Computed values

Formula  Space group  System  Functional  Remark  Result
Al2O3 on As-terminated In0.5Ga0.5As(001)  -  As atom (bonded to 1 As at 2.47 Å, 1 Ga at 2.51 Å and 2 In at 2.65 to 2.68 Å; bonded to the added As; 6.8 Å into the In0.5Ga0.5As from the interface) at As on Ga's site with added H (charge +1; 8.8 Å into the In0.5Ga0.5As from the interface) in a stack  r2SCAN ΔSCF on HSE06 geometries  atoms' shifts narrowly missed their lab check; one small model of the interface; the alloy is an ordered stand-in  As 3d BE shift vs. the same atom without the defect 0.61 eV
zinc-blende GaAs  F-43m  As on Ga's site next to Be on Ga's site, charge +1, atom: As with 4 As at 2.48 to 2.49 Å, part of the defect  r2SCAN ΔSCF  such values missed their lab check; one k-point can split like atoms by about 0.3 eV; less sure, as charge may have moved towards the hole  As 3d core-level shift relative to the perfect crystal 2.15 eV; final-state contribution to the As 3d core-level shift relative to the perfect crystal -0.24 eV
CuAu-I ordered InGaAs2  P-4m2  Si on In's site next to Zn on Ga's site, In and Ga in alternate (001) planes (the real alloy is mostly random), charge 0, atom: As with 1 Si at 2.39 Å, 1 Ga at 2.52 Å, 1 Zn at 2.54 Å and 1 In at 2.65 Å, 2.4 Å from the defect  r2SCAN ΔSCF  such values missed their lab check; one k-point can split like atoms by about 0.3 eV  As 3d core-level shift relative to the perfect crystal 0.18 eV; As 3d initial-state CLS vs. defect-free bulk 0.14 eV; final-state contribution to the As 3d core-level shift relative to the perfect crystal 0.04 eV